{"formula": "gas-phase dissociation Nb(O)Me → NbO + CH3", "xc": "ωB97M-V//ωB97X-D3(BJ)", "remark": "not checked against measurements", "bond dissociation energy at 0 K [eV]": 2.62}
{"formula": "the gas-phase dissociation GeCl4 → GeCl3 + Cl", "xc": "PBE0-D3(BJ)//ωB97X-D3(BJ)", "remark": "not checked against measurements", "bond dissociation energy at 0 K [eV]": 3.71}
{"formula": "gas-phase dissociation TiCl2(NMe2) → TiCl2 + NMe2", "xc": "B2GP-PLYP-D3(BJ)//ωB97X-D3(BJ)", "remark": "not checked against measurements", "bond dissociation energy at 0 K [eV]": 3.54}
{"formula": "the gas-phase dissociation InMe(NCO) → In(NCO) + CH3", "xc": "PBE0-D3(BJ)//ωB97X-D3(BJ)", "remark": "not checked against measurements", "bond dissociation energy at 0 K [eV]": 0.67}
{"formula": "gas-phase dissociation YCl2(OEt) → YCl(OEt) + Cl", "xc": "CCSD(T)//ωB97X-D3(BJ)", "remark": "not checked against measurements", "bond dissociation energy at 0 K [eV]": 5.29}
{"formula": "reaction SiBr₂I₂(g) → SiBr₂I(g) + I(g)", "xc": "PBE0-D3(BJ)//ωB97X-D3(BJ)", "remark": "not checked against measurements", "bond dissociation energy at 0 K [eV]": 2.87}
{"formula": "gas-phase dissociation SbEtCl2 → SbEtCl + Cl", "xc": "r2SCAN-D4//ωB97X-D3(BJ)", "remark": "not checked against measurements", "bond dissociation energy at 0 K [eV]": 3.48}
{"formula": "bond scission in a free C₄H₂ molecule to form CHCC and CH", "case": "parent molecule: butadiyne", "xc": "B2GP-PLYP-D3(BJ)//ωB97X-D3(BJ)", "remark": "not checked against measurements", "bond dissociation energy at 0 K [eV]": 8.89}